{"compound": "ZrTi5N6", "space_group": "C2/m", "system": "compare: mixture", "method": "PBEsol against the same mixture relaxed again", "formation energy with respect to competing phases (PBEsol) [meV atom⁻¹]": 36}
{"compound": "damiaoite (PtIn2)", "system": "compare: mixture", "method": "PBEsol against the same mixture relaxed again", "formation energy with respect to competing phases (PBEsol) [meV atom⁻¹]": -22}